First-principles data

TlLa2NaSe3S (space group Pm) by PET-OMat-S (machine-learned potential) -> volume 30.5 Å³ per atom
Pd2Te3 (space group R-3c) by PET-MAD-S 1.6 (machine-learned potential) -> volume 24.7 Å³ per atom
PdSc6Si2 (space group P-62m) by DFT-PBEsol -> volume 19.8 Å³ per atom
BaNa4As2 (space group R-3m) by DFT-r2SCAN -> volume 27.0 Å³ per atom
Sc4CSe2S (space group Cmmm) by DFT-HSE06 -> volume 17.8 Å³ per atom
Pd2Pt12MoV (space group I4/mmm) by MACE-MPA-0 (machine-learned potential) -> volume 15.5 Å³ per atom
Zr6C2N3O (space group C2/m) by DFT-HSE06 -> volume 12.2 Å³ per atom
Co2NiAl3 (space group P4/mmm) by r²SCAN+rVV10 -> volume 11.4 Å³ per atom
Au5Ag4Al (space group P4/mmm) by DFT-r2SCAN -> volume 17.1 Å³ per atom
ordered YAgSTe0.5Se0.5 (space group P1) by DFT-r2SCAN -> volume 24.4 Å³ per atom
Ti3TaIn2 (space group P4/mmm) by DFT-PBEsol -> volume 18.1 Å³ per atom
Rh2UGe2 (space group P4/nmm) by DFT-PBEsol (remark: not the ground state) -> volume 17.1 Å³ per atom